Computed values

According to PBE0-D3(BJ), the gas-phase reaction TaCl4(OEt) → TaCl3(OEt) + Cl has an interatomic distance from tantalum to the chlorine atom of the leaving ligand in the reactant of 2.345 Å, a cumulative Wiberg-Mayer bond order of the leaving ligand to the remaining fragment of 0.86, a k_rel (relaxed force constant) of the bond undergoing dissociation of 197 N/m, a Q_Bader(L), L = leaving ligand, reactant geometry of -0.59 e and an electronic dissociation energy to frozen fragments of 464 kJ/mol.